Calculated properties

We ran G0W0@ωB97X-D3(BJ)//ωB97X-D3(BJ) on gaseous MgF(OH) (name: fluoro(hydroxo)magnesium) (remark: not checked against measurements) and found that its E_B of occupied level 2 (numbered from the HOMO, degenerate levels grouped) is 13.5 eV, its E_B of occupied level 3 (numbered from the HOMO, degenerate levels grouped) is 14.2 eV, its E_B of occupied level 4 (numbered from the HOMO, degenerate levels grouped) is 16.6 eV, its E_B of occupied level 5 (numbered from the HOMO, degenerate levels grouped) is 29.7 eV and its E_B of occupied level 6 (numbered from the HOMO, degenerate levels grouped) is 34.4 eV.